Computed values

* BaSrLaBiO6 in Cm: SevenNet-0 (machine-learned potential) V/N 17 Å³/atom